Calculated properties

## gaseous Sn(NMe2)3, name: tris(dimethylamido)tin
G0W0@ωB97X-D3(BJ)//ωB97X-D3(BJ) results
remark: not checked against measurements
BE of occupied level 7 (levels counted from the highest, degeneracies grouped): 12.8 eV
BE of occupied level 8 (levels counted from the highest, degeneracies grouped): 13.3 eV
BE of occupied level 9 (levels counted from the highest, degeneracies grouped): 13.6 eV
BE of occupied level 10 (levels counted from the highest, degeneracies grouped): 14.8 eV
BE of occupied level 11 (levels counted from the highest, degeneracies grouped): 15.1 eV
BE of occupied level 12 (levels counted from the highest, degeneracies grouped): 15.6 eV

## hafnium carbide (HfC) [Fm-3m], Na on the Hf site, chemical potentials bounded by the elemental phases or spontaneous vacancy formation, competing compounds not considered
optB86b-vdW on r²SCAN geometries results
remark: not checked against measurements
solution energy of Na under Hf-rich conditions, relative to bulk Na: 6.53 eV
solution energy of Na under C-rich conditions, relative to bulk Na: 5.11 eV

## (101)-oriented alpha-cristobalite SiO2 with 4.9 Q3 Si-OH surface sites per nm², band of the rock of CH3 bonded to O (6 modes per cell) at the reacting site after the step O-H* + Si(nPr)(OMe)3 → O-Si(OMe)3* + C3H8, slab model with a cell area of 1.6 nm²
r²SCAN+rVV10 results
remark: not checked against measurements; the product may have lower forms
infrared band strength per cell for out-of-plane polarisation: 9.0 km/mol

## a-Ga-Zn-O (cation ratio Ga:Zn = 1:1), O atom (bonded to 2 Ga and 1 Zn; 3.64 Å from the defect) at an O vacancy (charge 0; the missing O was bonded to 2 Ga and 1 Zn; nearest metals Ga at 1.5 Å, Ga at 1.7 Å, Ga at 3.5 Å, Ga at 3.6 Å and Zn at 3.6 Å)
r²SCAN results
remark: not checked against measurements; a learned potential made the glass; includes a lasting rearrangement of the glass; with the core hole its sign may differ
O 1s XPS binding energy shift (initial-state approximation) referenced to the mean of all O sites in the defect-free film: -0.17 eV
O 1s BE shift (initial state only, same atom, defective minus pristine): 0.12 eV